| crystal | system | theory | remark | result |
|---|---|---|---|---|
| dissociation of adsorbed MoI$_{4}$ into adsorbed MoI$_{3}$ and I on Mo/Si-terminated tetragonal MoSi$_{2}$(110) | - | harmonic transition-state theory on RPBE//rev-vdW-DF2 | the saddle has no imaginary mode on a rigid slab | log10 of the forward rate constant in s⁻¹ (200 °C) 7.7; log10 of the forward rate constant in s⁻¹ (300 °C) 8.7; log10 of the forward rate constant in s⁻¹ (400 °C) 9.3; log10 of the backward rate constant in s⁻¹ (300 °C, per site at unit coverages) 9.4; log10 of the reaction probability per collision from the gas (300 °C) 0.0 |
| amorphous SiO2 with 4.1 OH per nm² | bis(cyclopentadienyl)ruthenium adsorbed on a full inhibitor layer of butylphosphonic acid (bound by BuPO3H2 + OH* → PC4H10O3* + H2O; 3.4 per nm²), 1.45 nm² cell | transition-state theory on HSE06-D3(BJ)//r2SCAN+rVV10 | not checked against measurements; one patch of a glass that a learned potential made; the slab has a lower form; with estimated vibrations | Arrhenius activation energy of molecular desorption (250 °C) 0.69 eV; log10 of the rate constant of molecular desorption in s⁻¹ (150 °C) 8.1; log10 of the rate constant of molecular desorption in s⁻¹ (250 °C) 9.7; log10 of the rate constant of molecular desorption in s⁻¹ (350 °C) 10.7 |
| substrate-free HfO$_{2}$ film with a thickness of 5 cation layers, cut parallel to the (111) plane of the polar Pca21 crystal | P ∥ c, 1 × (O → 2 Cl) per face, 45 Å² cell | r2SCAN+rVV10 | not checked against measurements | energy of the crystal that it was cut from relative to the bulk monoclinic (P21/c) phase 44.8 meV per cation; vacuum level at the polarization's positive face minus that at its negative face -2.05 eV; change in ionisation energy from the bare film (from the bulk band edge, mean of both faces) 0.77 eV |
| adsorbed CH$_{3}$I on Ni(111) | - | rev-vdW-DF2 | this method missed its lab check | adsorption energy (negative if bound) -0.97 eV; formation energy (against CH4(g), HI(g) and H2(g)) -0.31 eV |